Formula; Space group; Functional; Compressional wave velocity v_p [km s⁻¹]; S-wave velocity V_S [km s⁻¹]; Debye temperature θ_D [K]; observed
Co3LuB2; P6/mmm, hexagonal; LAK; 6.19; 3.78; 559; Debye temperature = 476 K (calorimetric, specific heat)